compound; symmetry; system; theory; lowest zone-center optical phonon frequency (negative if imaginary) [1/cm]
In-Bi compound In4Bi; P-3m1; uniaxial [1-100] strain of +1.6%; PBEsol; 19.91
Ca4TeSeF4; Cmmm; ε_biax = +1% in the (001) plane; r²SCAN; 69.74